First-principles data

r2SCAN predicts that the 108 O atoms in amorphous In-Ga mixed oxide with a molar In-to-Ga ratio of 1:2 (pristine, quenched model 7) (remark: not checked against measurements; a learned potential made the glass) has a standard deviation of per-atom O 1s binding-energy shifts in the initial-state approximation of 0.37 eV, a most negative deviation of the initial-state oxygen 1s binding energy from its mean of -0.91 eV and a largest upward shift of the O 1s core-level binding energy from its site-averaged value (initial-state model) of 1.10 eV.
r2SCAN predicts that the 108 O atoms in amorphous In-Ga mixed oxide with a molar In-to-Ga ratio of 1:5 (pristine, quenched model 7) (remark: not checked against measurements; a learned potential made the glass) has a standard deviation of per-atom O 1s binding-energy shifts in the initial-state approximation of 0.39 eV, a most negative deviation of the initial-state oxygen 1s binding energy from its mean of -0.91 eV and a largest upward shift of the O 1s core-level binding energy from its site-averaged value (initial-state model) of 1.10 eV.